Computed values

crystal	space group	system	method	remark	result
amorphous SiO2 surface with an OH density of 4.1 nm⁻²	-	reaction O-H* + RuCp2 → O-Ru(C5H5)* + CpH (RuCp2 = bis(cyclopentadienyl)ruthenium) at a full inhibitor layer of acetic acid (bound by AcOH + OH* → C2H3O2* + H2O; 3.4 per nm²), less one molecule per cell,, in-plane cell area 1.45 nm², pressure of the gas 10 Pa	transition-state theory on optB88-vdW//r2SCAN+rVV10	not checked against measurements; one patch of a glass that a learned potential made; the slab has a lower form; with estimated vibrations	activation energy of the reaction from the adsorbed state, from the local Arrhenius slope at 250 °C 2.06 eV; common logarithm of the forward reaction rate coefficient (per second, from the adsorbed state) at 250 °C -8.3; log10 kr (reverse reaction, kr in s⁻¹) at 250 °C 3.4; Ea for desorption of the gaseous product (Arrhenius, 250 °C) 1.17 eV; log10 of the rate coefficient for desorption of the gaseous product in s⁻¹ at 250 °C 6.7; log10 of the reactive sticking probability at 250 °C -17.7
Bi substituting for Pb at the head-to-tail 90° (101) domain wall in tetragonal PbTiO3	-	q = +1, defect site (0, 0, 0) in the nonpolar parent cell, 89 Å² of wall per defect	PBEsol on r2SCAN+rVV10 geometries	not checked against measurements; the periodic cell distorts the wall's potential step; uncorrected for its images' field, which can attract the wall	energy of attraction between the defect and the domain wall (negative if they repel) 0.068 eV; unsigned energy difference of the defect between the two domains 0.001 eV
halite-type GaN with indium replacing 50% of the host cations	-	0 GPa, Ga24In24N48 quasirandom supercell, single configuration	DFT (LDA)	not checked against measurements	unit-cell parameter a 4.456 angstrom
zinc-blende SiC	-	arsenic incorporated on the carbon sublattice, charge state +1	DFT (r2SCAN)	-	distance of the arsenic atom from its nominal lattice position 0.00 angstrom
O-vacancy defect near the Hf0.5Zr0.5O2(100) (orthorhombic)/SiO2 (amorphous) interface	-	3.0 Å into the orthorhombic Hf0.5Zr0.5O2 from interface 1, total charge +1, reaction: H in the O vacancy → the vacancy + H on a nearby anion	hybrid DFT (HSE06)	one path at one site in one model; not checked against measurements	Ea (forward) 2.93 eV; back-reaction barrier, Eb,rev 1.14 eV; ΔE_rxn 1.78 eV
adsorbed SiH3SiH2 on Mo(110) with preadsorbed Si at 10.7 atoms/nm²	-	supercell area of 1.12 nm²	rev-vdW-DF2	this method missed its lab check on clean surfaces	ΔE_form (ref. SiH4(g) and H2(g)) -0.93 eV; change in adsorbate binding energy from the clean surface (positive = weakened, negative = strengthened) 1.31 eV
an isolated pair of neutral Mg and Re atoms	-	lowest electronic state found, relative to the separate atoms	scalar-relativistic PBE0	not checked against measurements	interaction energy at a separation of 0.25 Å 8531.6 eV; interaction energy at a separation of 0.3 Å 5421.7 eV; interaction energy at a separation of 0.35 Å 3620.8 eV; interaction energy at a separation of 0.4 Å 2519.7 eV; interaction energy at a separation of 0.45 Å 1802.2 eV; interaction energy at a separation of 0.5 Å 1307.6 eV
the gas-phase reaction InF(OH)2 → InF(OH) + OH	-	-	PBE0-D3(BJ)	not checked against measurements	DH_298 (bond dissociation enthalpy) 325.9 kJ/mol; reaction entropy at a temperature of 298 K and a pressure of 1 bar 156 J/(mol K)
gaseous CrOCl2⁺	-	doublet, cation of: dichlorooxochromium	ωB97X-D3(BJ)	-	charge on the Cr atom from Hirshfeld population analysis (HPA) 0.91 e; charge on the O atom from Hirshfeld population analysis (HPA) -0.09 e; Hirshfeld charge per Cl atom 0.09 e; Hirshfeld spin population on the Cr atom 1.19; Hirshfeld spin population on the O atom -0.18; Hirshfeld Nα − Nβ for each Cl atom -0.01
alpha-Al2O3	-	palladium incorporated on the aluminum sublattice, energetically preferred configuration in each charge state	DD-r2SCAN	not checked against measurements	relaxation volume at charge -1, Fermi level at the top of the valence band 10.7 Å^3; relaxation volume at charge -1, Fermi level at the bottom of the conduction band 2.6 Å^3
bare Cu(111) slab	-	(cyclopentadienyl)tris(dimethylamido)hafnium adsorbed on a full inhibitor layer of acetylacetone (enol) (bound by Hacac → C5H7O2* + ½ H2; 2.7 per nm²), less one molecule per cell,, surface cell area 1.48 nm²	r2SCAN+rVV10	not checked against measurements	energy change on adsorption of the intact molecule (negative if bound) -1.14 eV
gaseous La(OH)3	-	name: trihydroxolanthanum	ωB97M-V//ωB97X-D3(BJ)	-	cation relaxation energy (E_relaxed − E_neutral geometry) -1.17 eV; energy change of the anion on relaxation from the neutral geometry -0.07 eV
a-InGaZnO4	-	Zn atom (neighbours O at 1.90, 1.96 and 1.98 Å; nearest metal Zn at 3.14 Å; 2.8 Å from the defect) at interstitial H (charge +1; as a hydroxyl; nearest metals Zn at 2.3 Å, Ga at 2.4 Å, Zn at 2.8 Å, In at 3.0 Å and Ga at 3.1 Å)	r2SCAN ΔSCF	not checked against measurements; a learned potential made the glass; the structure isn't a minimum in HSE06; includes a lasting rearrangement of the glass; without the cell's charged background, about 0.2 eV higher per unit of positive charge	ΔEB(Zn 2p) with respect to the pristine-film Zn average 0.62 eV
bare Ru(0001)	-	tetraisopropoxohafnium adsorbed, 1.57 nm² cell	RPBE//r2SCAN+rVV10	not checked against measurements	energy change on adsorption of the intact molecule (negative if bound) 0.97 eV
polar orthorhombic (Pca21) ZrO2 with Y on 6.25% of the cation sites, Ce on 3.12% of the cation sites and compensating vacancies on 1.56% of the O sites	-	stress-free, one quasi-random Zr29Y2CeO63 cell, single domain, axis 1 the long one and 3 along the polarization as counted from fluorite	DFT (r2SCAN)	not checked against measurements	elastic tensor component C44 77 GPa; elastic tensor component C55 71 GPa; elastic tensor component C66 102 GPa
the reaction CHCHCHCHCHC* → CHCHCHCHC* + CH* on Al-terminated γ-TiAl(110)	-	-	rev-vdW-DF2	this method missed its lab check	Ea from the adsorbed reactant 0.62 eV
gaseous Ta(NtBu)(OH)2⁺	-	singlet, cation of: (tert-butylimido)dihydroxotantalum	ωB97X-D3(BJ)	-	internuclear separation R(Ta–N) 1.729 angstrom; Ta(center)–O(ligand) distance 1.861 angstrom; angle subtended at Ta by N and O 108 °; O–Ta–O angle 109 °
the gas-phase dissociative ionization e⁻ + CoEt(CO)3 → Co(CO)3 + C2H5⁺ + 2 e⁻	-	-	ωB97M-V//ωB97X-D3(BJ)	not checked against measurements; the double hybrid and the other functionals disagree	Eth (thermochemical, 0 K) 9.67 eV
LuOs3B2	P6/mmm	r2SCAN-optimized geometry	r2SCAN + spin-orbit coupling	-	ρ₀λ product along a (constant mean free path approximation) 16.3 ×10⁻¹⁶ Ω m²; product of bulk resistivity and electron mean free path for current along c, with constant mean free path 12.9 ×10⁻¹⁶ Ω m²; product of bulk resistivity and electron mean free path ρ0λ (constant λ, conductivity averaged over directions) 15.0 ×10⁻¹⁶ Ω m²
crystalline SiGe (F-43m) containing 6.25 Sb_Si impurities per hundred Si sites (1.5×10²¹ cm⁻³)	-	long-range-ordered alloy, regularly spaced neutral dopants, constrained to the pristine r2SCAN cell, no SO coupling	DFT (r2SCAN)	the same calculation in HSE06 missed its lab check; the sampled k-points may miss some valleys	optical effective mass of the undoped host with the same number of electrons added in a jellium background 0.392 m₀; intraband plasma frequency of the pure host at equal electron doping with a homogeneous neutralizing background 2.27 eV
the gas-phase dissociative ionization e⁻ + ZnCl(NSi2H6) → ZnCl⁺ + NSi2H6 + 2 e⁻	-	-	ωB97M-V//ωB97X-D3(BJ)	not checked against measurements	Eth (thermochemical, 0 K) 12.73 eV
ordered Hf0.5Zr0.5O2	Pc	copper incorporated on the hafnium sublattice, total spin moment of 3 μB in the +2 charge state and 4 μB in the +1 charge state, with a metastable structure in the +2 charge state	DD-r2SCAN	the same atoms are lower as another defect; may be a broken-symmetry spin state; one charge is never the lowest (negative U); the spin is unsure; such values missed their lab check	vertical transition energy for radiative electron capture, initial charge state +2 4.24 eV
TiO2 in the rutile structure with Zr occupying 1 of the Ti sites in 8 formula units	-	(110) layer lattice-matched to RuO2 by in-plane strain, P1 symmetry	r2SCAN+rVV10	not checked against measurements; functionals give different space groups; for one orientation of the dopants	ΔE_strain relative to the unstrained structure 71.0 meV per formula unit; average in-plane stress (tensile positive) 1.2 GPa; basal-parameter misfit strain imposed on the film plane (+ tensile, − compressive) -3.45 %; in-plane epitaxial strain applied through c (positive for tension) 3.80 %
Hf0.5Zr0.5O2:Ti (Pca2₁, Ti on 6.25% of cation sites)	-	(111)-oriented film at +2% biaxial strain, single Hf15Zr15Ti2O64 special quasirandom structure	DFT (LDA)	not checked against measurements	unit-cell parameter a 5.239 angstrom; lattice constant b 5.015 angstrom; lattice parameter c 5.026 angstrom